A nearest-neighbor Ge_Y–Oᵢ pair in cubic Y₂O₃ (space group Ia-3) (charge 0, spin 1/2, on the Y site with 6 O at a mean 2.28 Å, about C1 symmetry, nucleus: Y with 7 O at 2.17 to 3.03 Å, 2.17 Å from the atom with the most spin) was studied in DFT-HSE06 (remark: this charge is never the stable one; the isotropic part lacks core polarization), where its smallest-magnitude principal value of the ⁸⁹Y hyperfine tensor equals 3.73 MHz, its ⁸⁹Y principal hyperfine coupling constant (intermediate in magnitude) equals 4.50 MHz and its ⁸⁹Y hyperfine A-tensor eigenvalue of largest magnitude equals 4.95 MHz.